DFT results

| Crystal | Space group | Functional | Compression modulus [GPa] |
|---|---|---|---|
| Zn3HgSSeTe2 | Cm | PET-OMAD-S (machine-learned potential) | 54 |
| orthorhombic YPt2Zn3 | Imm2 | MACE-MPA-0 (machine-learned potential) | 119 |
| cubic Ru4Zr3Ge | Im-3m | HSEsol | 224 |
| triclinic Au2In2TeSe3 | P1 | DFT-PBEsol | 23 |
| TaGa2Al | I4/mmm | PET-OMat-S (machine-learned potential) | 130 |
| Ba2SrCa7Mg2 | I4mm | MACE-MPA-0 (machine-learned potential) | 16 |
| tetragonal HfRhPtMg | I-4m2 | PET-OMat-S (machine-learned potential) | 159 |
| CoTe | P63/mmc | DFT-PBEsol | 135 |